* CoIr3Ru3 (space group Cm, monoclinic), spins parallel: DFT-LDA DOS within ~0.4 eV of EF 1.063 states/eV per atom, spin polarisation in the vicinity of the Fermi level -5.25 %, largest atomic spin magnetic moment 1.236 μ_B
* MnCoC2 (space group Pm): optPBE-vdW net magnetization 0.63 μ_B/atom